Computed values

We ran r2SCAN+D4 on hexagonal AcCl3 (P63/m) (on the lattice of AcBr3) (remark: without LO-TO splitting) and found that its highest phonon wavenumber at q = 0 (without LO–TO splitting) is 216 1/cm. We ran PBE+U on orthorhombic EuLa3Pt5As8 (Amm2) and found that its E_f is -0.84 eV/atom. We ran LAK on tetragonal LiAg2PS4 (I-42m) and found that its hole effective mass mh* harmonically averaged over directions is 1.058 m₀. When cubic TiNiAl2 (Fm-3m) is calculated with MACE-MPA-0 (machine-learned potential), the lowest q = 0 optical phonon frequency ν_opt (minus sign if imaginary) is 151.1 1/cm.